Computed values

With PBEsol, we obtain for a neutral germanium vacancy in A15 Cr3Ge (simulation box of 32 atoms) a mean outward shift of the defect site's first shell of neighbours of -0.087 Å and a largest shift of a host atom of 0.087 Å. With WC, we obtain for the (11-20) rhombohedral CoNiSi4 surface (R-3m) (5.7 Å thin film) (remark: doubtful: it includes the strain energy of another functional's geometry) a surface energy of 1.9 J/m². With PBEsol, we obtain for a (001)-oriented slab of Nb (niobium) (approximately 12 Å thick, with Fe on the outermost Nb sites) (remark: doubtful) a net moment of 0.5 μB per atom. Calculations on Ba2SrZr2Nb2O12 (R-3m) with LDA yield a hole mass (harmonic mean over directions) of 1.314 m_e. Calculations on monoclinic HfVPt5NiSi8 (Pm) with SevenNet-l3i5 (machine-learned potential) yield a shear modulus (Hill average) of 38.62 GPa, a Young's modulus (Hill average) of 107.2 GPa, a highest zone-centre vibration of the computed cell of 407.4 cm⁻¹, an energy of mixing from Hf2Pt5NiSi8 and V2Pt5NiSi8 in the Pm structure of -13.01 meV/atom, a Poisson's ratio (Hill average) of 0.388 and a longitudinal speed of sound in a polycrystal of 4.537 km/s. Calculations on the (1 0 1) tetragonal NaGaSe2 surface (I4/mcm) (9.9 Å thin film) with PBE+D3(BJ) yield an electron affinity of 3.5 eV. With WC, we obtain for the (1 0 0) monoclinic CoNiGeSi surface (P21) (13.7 Å thin film) a density of states within about 0.2 eV of the Fermi level of 0.552 states/eV per atom. With PET-OMat-S (machine-learned potential), we obtain for the (0 0 1) MoPt2-type VNi2 surface (7.5 Å thin film) a surface energy of 2.5 J/m². Calculations on a neutral nitrogen vacancy (next to 3 Ge) in rhombohedral Si3Ge3N8 (R3) (pure-element reservoirs, 28-atom supercell) with r2SCAN (remark: doubtful: it includes the strain energy of another functional's geometry) yield a defect formation energy of 3.0 eV. Calculations on the (0 1 0) orthorhombic WMn surface (Cmm2) (8.5 Å thin film) with MACE-MPA-0 (machine-learned potential) yield a surface energy of 2.6 J/m². With PBE+D3(BJ), we obtain for a sheet of HfSSe (P3m1) (2 layers) an electron affinity of 5.1 eV. With revPBE, we obtain for Ge substituting for N (next to 3 Si and 1 Zn) in ZnSiN2 (P3m1) (1 in 18) (remark: doubtful) a net spin moment of the cell of 0.333 μB and a largest spin moment on one atom of 0.026 μB. With HSE06@PBE, we obtain for CdZn2S2Se (Imm2) a theoretical band gap of 2.1 eV. Calculations on orthorhombic AgMg2GaSe4 (Pmn21) with r2SCAN yield a mean electron mass of 0.18 electron masses. Calculations on monoclinic Sn5S7Se3 (Cm) with PET-OMAD-S+D3(BJ) (machine-learned potential) yield a shear modulus (Hill average) of 23.85 GPa, a Young's modulus (Hill average) of 60.34 GPa and a Poisson's ratio (Hill average) of 0.265. With PBEsol, we obtain for the (1 0 0) orthorhombic SnSi2Ge3 surface (Pmn21) (H-passivated thin film, t = 4.0 Å) an electron affinity of 3.1 eV. Calculations on the neutral hydrogen interstitial in monoclinic Pb2SnSe3 (P2/m) (pure-element reservoirs, 24-atom supercell) with PET-OMAD-S (machine-learned potential) yield a defect formation energy of 0.9 eV. With PBEsol, we obtain for MoGe (P6/mmm) a density of states within about 0.2 eV of the Fermi level of 0.608 states/eV per atom. Calculations on the (1 0 0) tetragonal CaPd2Si2 surface (I4/mmm) (6.2 Å thin film) with PBEsol (remark: doubtful) yield a density of states within about 0.2 eV of the Fermi level of 0.587 states/eV per atom. With PBE+D3(BJ), we obtain for monoclinic SbBr3 (antimony tribromide) (C2/m) a mean spacing of the layers of 6.414 Å. With PBE, we obtain for tetragonal TiAl2 (I41/amd) a theoretical band gap of 0.0 eV. Calculations on a (001)-oriented slab of NaAsF6 (sodium hexafluoroarsenate) (around 8 Å in thickness, indices relative to the ordered structure's axes, outermost F exchanged for H) with HSE06 yield a theoretical smallest direct gap of 7.668 eV. Calculations on trigonal AlVC2 (P3m1) with MACE-MPA-0 (machine-learned potential) yield a shear modulus (Hill average) of 56.94 GPa, a Young's modulus (Hill average) of 152.4 GPa, an elastic constant C11 of 290.4 GPa, an elastic constant C12 of 206.7 GPa, an elastic constant C13 of 81.28 GPa and an elastic constant C33 of 187.4 GPa. With r2SCAN, we obtain for a sheet of BN (Fmm2) (2 layers) an ionization potential of 6.0 eV. With PBE, we obtain for a neutral phosphorus-on-indium antisite (next to 1 P and 3 Sb) in trigonal In2PSb (P3m1) (pure-element reservoirs, 36-atom supercell) a defect formation energy of 1.4 eV. With PBEsol, we obtain for monoclinic ZnS (zinc sulphide) (Cm) a lattice constant a of 6.557 Å, a lattice constant b of 3.785 Å and a lattice constant c of 15.64 Å. With PET-MAD-S 1.6 (machine-learned potential), we obtain for monoclinic Cd5SeTe4 (Cm) a volume of 34 Å³ per atom. Calculations on Ge3Si5 (Amm2) with PBEsol yield a theoretical widest gap near the Fermi level of 0.270 eV and a theoretical gap between filled and empty levels of 0.270 eV. With rVV10, we obtain for MgGe5O6 (Pmm2) a volume of 16 Å³ per atom. With PET-OMat-S (machine-learned potential), we obtain for hafnium-site titanium in trigonal HfTe2 (hafnium ditelluride) (P-3m1) (1 out of 9) (remark: doubtful: it includes the strain energy of another functional's geometry) a substitution energy of 0.5 eV. With LDA, we obtain for a neutral Hf vacancy (site 1 of 2) in Hf3Zr2N5 (R-3m) (30-atom cell, from the pure elements) (remark: doubtful: it includes the strain energy of another functional's geometry) a defect formation energy of 3.7 eV. Calculations on a nanosheet of 2H-niobium disulfide (P63/mmc) (4-layer stack) with PBE+D3(BJ) yield a density of states within about 0.2 eV of the Fermi level of 0.855 states/eV per atom.